Within r2SCAN+U+rVV10, potassium ferrite (KFeO2) (#33) is found to have a net magnetic moment μ of 0.00 μB per atom.